When the Si_Ga–H_i pair in GaAs (charge +1, spin 1/2, about C3v symmetry, nucleus: As with 4 Ga at 2.44 to 2.45 Å, 8.5 Å from the atom with the most spin, mean of 3 alike) is calculated with HSE06 (remark: this charge is never the stable one; the isotropic part lacks core polarization; in a test radical the isotropic part was over 25% off the all-electron value), the Fermi contact hyperfine constant of ⁷⁵As is 14.7 MHz and the ⁷⁵As dipolar hyperfine coupling A_dip (A∥ = A_iso + 2A_dip) is 2.28 MHz.